Calculated properties

methylated silica glass (SiCOH) with three Si atoms for every two methyl groups (simulation cell Si27C18O45H54), one CO2 molecule, most favorable site in one cell, center to nearest glass atom 2.65 Å before insertion, shortest contact after insertion 2.66 Å for O–H, no thermal motion; r²SCAN+rVV10 (remark: the glass is a bond-switching model); harmonic wavenumber of the guest with the glass held still (highest mode) 2410 cm-1; harmonic wavenumber of the guest with the glass held still (2nd highest mode) 1350 cm-1; harmonic wavenumber of the guest with the glass held still (3rd highest mode) 640 cm-1; harmonic wavenumber of the guest with the glass held still (4th highest mode) 630 cm-1; harmonic wavenumber of the guest with the glass held still (5th highest mode) 160 cm-1; harmonic wavenumber of the guest with the glass held still (6th highest mode) 100 cm-1
compacted amorphous SiO2, one Cl2 molecule, most favorable site in one cell, center to nearest glass atom 2.48 Å before insertion, shortest contact after insertion 2.61 Å for Cl–O, no thermal motion; r²SCAN+rVV10 (remark: the glass is a bond-switching model; for the intact gas, which may also react with the glass); harmonic wavenumber of the guest with the glass held still (highest mode) 550 cm-1; harmonic wavenumber of the guest with the glass held still (2nd highest mode) 180 cm-1; harmonic wavenumber of the guest with the glass held still (3rd highest mode) 170 cm-1; harmonic wavenumber of the guest with the glass held still (4th highest mode) 120 cm-1; harmonic wavenumber of the guest with the glass held still (5th highest mode) 110 cm-1; harmonic wavenumber of the guest with the glass held still (6th highest mode) 100 cm-1